1. RaTcO3 (Pm-3m): r²SCAN G 104 GPa, tensile modulus 261 GPa